First-principles data

| Compound | Space group | System | Theory | Remark | Result |
|---|---|---|---|---|---|
| H/Si(001)-(2×1) | - | reaction SiH4(g) + H* → SiH3* + H2(g) (exchange with a surface group; the two bonds swap partners) at a surface Ge atom next to Ge, 2.36 nm² cell | transition-state theory on RPBE//r2SCAN+rVV10 | not checked against measurements | base-10 logarithm of the per-site rate (s⁻¹, per free site) of barrier crossing from the gas at 1 Torr and 400 °C -16.2; base-10 logarithm of the per-site rate (s⁻¹, per free site) of barrier crossing from the gas at 1 Torr and 600 °C -11.6; base-10 logarithm of the per-site rate (s⁻¹, per free site) of barrier crossing from the gas at 1 Torr and 800 °C -8.7; base-10 logarithm of the per-site rate (s⁻¹, per free site) of barrier crossing from the gas at 1 Torr and 1000 °C -6.6 |
| non-crystalline In–Ga–Zn oxide with [In]:[Ga]:[Zn] = 2:3:1 | - | O atom (bonded to 2 Ga and 1 Zn; to 1 In, 2 Ga and 1 Zn without the defect; 3.45 Å from the defect) at interstitial H (charge +1; as a hydroxyl; nearest metals Ga at 2.6 Å, Zn at 2.6 Å, Ga at 2.6 Å, Ga at 2.9 Å and Ga at 3.3 Å) | LAK on r2SCAN geometries | such values missed their lab check; a learned potential made the glass | ¹⁷O quadrupole coupling constant (C_Q) 4.80 MHz |
| surface reaction SiHF2_ads → SiF2_ads + H_ads on single-crystal Rh(111) | - | - | r2SCAN+rVV10//rev-vdW-DF2 | not checked against measurements; the slab's lower magnetic state isn't used | reaction energy with each species adsorbed separately -1.14 eV |
| hydroxyl-terminated anatase-phase TiO2(001) carrying 4.7 singly coordinated OH groups per nm², after 0.8 OH groups per nm² were each replaced by one F | - | 1.28 nm² cell | r2SCAN+rVV10 | - | mean Bader charge per added fluorine atom bonded to 1 Ti -0.67 e; average F–Ti distance for added F with 1 bonded Ti neighbours 1.805 Å |
| N vacancy near the interface of Si3N4 on the polar faces of Al0.25Ga0.75N | - | 5.3 Å into the amorphous Si3N4 from interface 2, the N face, (000-1), of Al0.25Ga0.75N against Si3N4, at a site bonded to 3 Si, Fermi level at the VBM of Al0.25Ga0.75N, against N2 molecules | r²SCAN | one site in one model; not checked against measurements | E^f (q = -1) 5.40 eV |
| the aqueous equilibrium [TaO(OH)4(H2O)]⁻ + C3H4O4 ⇌ [TaO(C3H2O4)(OH)2(H2O)]⁻ + 2 H2O | - | ligand, in any protonation state: malonate | DLPNO-CCSD(T)/CBS//B3LYP-D4 plus ωB97M-V/SMD solvation with no outer waters | not checked against measurements, and ωB97M-V/SMD's mean absolute error on binding constants is 8.1 log units | decimal logarithm of the equilibrium constant K at 25 °C 13.1 |
| Ta2C | P-3m1 | Cu impurity, rich limits set by the pure elements or spontaneous vacancies, ignoring other compounds | optB86b-vdW on r2SCAN geometries | not checked against measurements | equilibrium activation energy for diffusion by the interstitial mechanism, relative to its most stable site (Ta-rich limit) 3.89 eV; equilibrium activation energy for diffusion by the interstitial mechanism, relative to its most stable site (C-rich limit) 4.89 eV |
| gas-phase dissociative ionization e⁻ + AlCl3(SMe2) → AlCl3⁺ + Me2S + 2 e⁻ | - | - | r2SCAN-D4//ωB97X-D3(BJ) | not checked against measurements | thermochemical threshold at 0 K 12.42 eV |
| SrPt3Al2 | P6/mmm | r2SCAN structure | r²SCAN | - | ⟨vF⟩ 10.3 ×10⁵ m/s |
| oxygen vacancy in amorphous indium–gallium oxide (In:Ga atomic ratio 1:2) | - | 180-atom sample no. 3 | HSE06 (relaxed in HSE06) + transition-state theory with r2SCAN prefactors | a learned potential made the glass; not checked against measurements | effective activation energy of defect diffusion, charge state +2, 100 to 400 °C 0.99 eV; log₁₀(D₀ / cm² s⁻¹) for charge state +2, 100–400 °C -1.3 |
| amorphous Si3N4 with 4.3 NH2 and 4.3 NH per nm² | - | (3-aminopropyl)triethoxysilane adsorbed, 1.16 nm² cell, gas at 10 Pa | transition-state theory on ωB97M-V//r2SCAN+rVV10 | not checked against measurements; crowded by its periodic images; one patch of a glass that a learned potential made; the slab has a lower form | log10 of the equilibrium site occupancy (fraction of sites) by the intact molecule at 250 °C, neglecting reactions -3.9 |
| IrF(ads) → Ir(ads) + F(ads) on H-covered Ir(211) (5.5 H atoms/nm²) | - | 1.09 nm² cell | RPBE//rev-vdW-DF2 | - | ETS − EIS, with the adsorbed reactant as initial state 1.13 eV; Ea,rev (from separately adsorbed products) 0.06 eV; ΔETS relative to the clean surface (gas-phase reference for both) 0.90 eV |
| a-HfO2 with 6.7 F/nm² | - | reaction Hf* + TMEDA(g) → Hf(TMEDA)* (TMEDA = tetramethylethylenediamine) at a top Hf atom (originally bonded to 5 F and 1 O), 1.19 nm² cell | RPBE//r2SCAN+rVV10 | not checked against measurements; a state may be metastable; one patch of a glass that a learned potential made; the surface is metastable, as it has a lower form | energy of reaction for ligand uptake -0.15 eV |
| gaseous HfOF | - | name: fluorooxohafnium | binary-encounter-Bethe (BEB) theory on Hartree-Fock orbitals with an ωB97M-V threshold | not checked against measurements; Hartree-Fock's electronic state may differ from DFT's | maximum total electron-impact ionization cross section 6.66 Å²; electron ionization (EI) cross-section peak energy 85 eV |
| Si | - | Fe on a lattice site (Fe(Si)), charge +1, spin 3/2, about Cs symmetry, nucleus: Si with 3 Si at 2.33 to 2.37 Å and 1 Fe at 2.36 Å, 2.36 Å from the atom with the most spin | PBEsol on HSE06 geometries | not fully relaxed; another electronic state than HSE06's; may be spin-contaminated; not a gapped ground state in this method; sensitive to the k-mesh; the isotropic part lacks core polarization | A_iso(²⁹Si) -2.11 MHz; ²⁹Si anisotropic HFCC A_aniso (A∥ = A_iso + 2A_aniso) -4.48 MHz |
| Y-doped wurtzite Al0.75Sc0.25N with Y on 16.7% of cation sites | - | (0001) film at +1% biaxial strain, one quasi-random Al28Sc12Y8N48 cell | LDA | the same calculation in r2SCAN+rVV10 missed its lab check | kt^2 30.3 % |
| low-density amorphous InGaZnO4 (5.24 g/cm³) | - | O atom (neighbours Zn at 1.97 Å (which has 5 O), In at 2.06 Å (5 O), In at 2.06 Å (5 O)), defect-free, quenched sample 2, 1 eV broadening, energy scale calibrated to ZnO's measured peak | r2SCAN with a full core hole | such values missed their lab check; a learned potential made the glass | location of the 5th of 5 maxima in the O K-edge absorption cross-section 545.5 eV |
| OH-terminated amorphous SiO2 (4.1 OH/nm²) | - | reaction O-H* + (O)2Hf(C5H5)(NMe2)* → (O)3Hf(C5H5)* + HNMe2 (later ligand exchange; following O-H* + HfCp(NMe2)3 → O-Hf(C5H5)(NMe2)2* + HNMe2 and then O-H* + O-Hf(C5H5)(NMe2)2* → (O)2Hf(C5H5)(NMe2)* + HNMe2; the grafted Hf is bonded to two O of the surface), 1.45 nm² cell | ωB97M-V//r2SCAN+rVV10 | not checked against measurements; may be largely strain; one patch of a glass that a learned potential made | ΔE to the non-interacting products (reaction energy) 0.15 eV; ΔE_rxn (adsorbed products, before desorption) -1.22 eV; energy needed to release the adsorbed product into the gas phase 1.37 eV |
| gaseous SiCl2(NH2)2 | - | name: diaminodichlorosilane | B2GP-PLYP-D3(BJ)//ωB97X-D3(BJ) | not checked against measurements | vertical ionization potential 10.29 eV; first adiabatic ionization energy 9.39 eV |
| a single Ni adatom on two layers of pseudomorphic Ni on Co(0001) | - | - | RPBE | the added element's arrangement is assumed | distance to the closest Ni atom at the transition state for the easiest surface hop 2.26 Å; transition-state height above the clean surface's topmost atom, for the lowest-barrier hop 1.77 Å; q_Bader at the saddle point of the easiest hop 0.07 e; abs(μ_spin) on the adatom (Hirshfeld, easiest-hop saddle) 0.93 Bohr magnetons |
| Si–O bond-breaking reaction of the SiO2 model cluster Si(OH)2F-OSi(OH)3 with HF and H3PO4 in water | - | 3 further explicit waters, etchant at 1 mol/L, its parts already together, associative path | PBE0-D3(BJ)/SMD//B3LYP-D4 | this method missed its lab check; the change with temperature is unreliable | log10 of the pseudo-first-order Eyring rate constant per bond in s⁻¹ at 80 °C and 1 mol/L preassociated etchant 4.8; log10 of the pseudo-first-order Eyring rate constant per bond in s⁻¹ at 160 °C and 1 mol/L preassociated etchant 3.9 |
| Ru(0001) slab with H adatoms in threefold fcc sites at full monolayer coverage | - | C atom (in C9H24NO3Si, which has no bond to the surface; bonded to 2 H, C and Si) of reacted (3-aminopropyl)triethoxysilane (turned into C9H24NO3Si (with H from the slab, with no bond to the surface)), coverage 0.63 per nm² | r2SCAN+rVV10 | other products may be lower | min. C-H bond distance 1.09 Å; length of the longest carbon–hydrogen bond 1.10 Å; C–C bond length 1.54 Å; d(C–Si) 1.86 Å; height h above the top non-H atom of the adsorbate-free slab 4.1 Å |
| Al(acac)I adsorbed on Al/Ni-terminated NiAl(110) | - | acac: acetylacetonate | RPBE//rev-vdW-DF2 | the same calculation in rev-vdW-DF2 missed its lab check; some starts fell apart, so it may be short-lived | formation energy relative to Al(s), CH4(g), H2O(g), HI(g) and H2(g) 3.24 eV |
| gas-phase reaction Hdmap → CH3N(CH3)CH2CHCH2 + H2O | - | Hdmap: 1-dimethylamino-2-propanol | r2SCAN+rVV10//PBE0-D3(BJ) | the same calculation in ωB97M-V missed its lab check on main-group barriers | enthalpy of activation at 298 K for a single step 255.6 kJ mol⁻¹ |